First-principles data

VLiSi2O6 clinopyroxene(001) (space group C2/c, monoclinic), 4.9 Å thick; DFT (r2SCAN); mean NN distance: 1.656 angstrom; distance between the top and bottom atomic planes of the slab: 4.579 angstrom; minimum interatomic distance: 1.562 angstrom
cubic GaYb(110) (space group Pm-3m, cubic), 10.0 Å thick; DFT (r2SCAN); mean NN distance: 3.029 angstrom; distance between the top and bottom atomic planes of the slab: 8.017 angstrom; minimum interatomic distance: 3.012 angstrom
Y3Pd3Ag2 (space group P63/mcm), (10-11) surface, 6.6 Å film; DFT (PBEsol); mean NN distance: 2.736 angstrom; distance between the top and bottom atomic planes of the slab: 6.258 angstrom; minimum interatomic distance: 2.653 angstrom
InAl2 (space group P-3m1), (11-20) surface, 6.0 Å film; DFT (r2SCAN); mean NN distance: 2.829 angstrom; distance between the top and bottom atomic planes of the slab: 5.147 angstrom; minimum interatomic distance: 2.714 angstrom
tetragonal SnHgTl2Te4(100) (space group I-42m, tetragonal), 12.6 Å thick; hybrid DFT (HSE06); mean NN distance: 2.966 angstrom; distance between the top and bottom atomic planes of the slab: 11.64 angstrom; minimum interatomic distance: 2.753 angstrom
orthorhombic CoZrGe(001) (space group Pnma, orthorhombic), 10.7 Å thick; DFT (r2SCAN); mean NN distance: 2.474 angstrom; distance between the top and bottom atomic planes of the slab: 9.424 angstrom; minimum interatomic distance: 2.299 angstrom
ScAg8Zn2, (110) film, about 8 Å thick (on the ordered crystal's own axes), with Cd for the outermost Ag; DFT (PBEsol); mean NN distance: 2.717 angstrom; separation of the outermost nuclei along the surface normal: 7.341 angstrom; substituent–host NN distance in the slab: 2.771 angstrom
Pt (space group P63/mmc), (0001) surface, 11.5 Å film; DFT (r2SCAN); mean NN distance: 2.756 angstrom; distance between the top and bottom atomic planes of the slab: 9.315 angstrom; minimum interatomic distance: 2.756 angstrom
Hf4S4TeSe3, sheet; DFT (r2SCAN); mean NN distance: 2.593 angstrom; separation of the outermost nuclei along the surface normal: 3.442 angstrom; a: 7.464 angstrom; b-axis lattice constant: 12.90 angstrom; Te–neighbour distance averaged over the 3 closest atoms: 2.895 angstrom; Se–neighbour distance averaged over the 3 closest atoms: 2.678 angstrom
orthorhombic PdV4(010) (space group Fmmm, orthorhombic), 6.4 Å thick; DFT (r2SCAN); mean NN distance: 2.520 angstrom; distance between the top and bottom atomic planes of the slab: 4.396 angstrom; minimum interatomic distance: 2.465 angstrom
monoclinic Zn2Rh4Sr3(110) (space group C2/m, monoclinic), 8.0 Å thick; DFT (r2SCAN); mean NN distance: 2.669 angstrom; distance between the top and bottom atomic planes of the slab: 7.180 angstrom; minimum interatomic distance: 2.444 angstrom
rhombohedral PdCo4(10-11) (space group R-3m, rhombohedral), 6.6 Å thick; DFT (PBEsol); mean NN distance: 2.373 angstrom; distance between the top and bottom atomic planes of the slab: 5.633 angstrom; minimum interatomic distance: 2.303 angstrom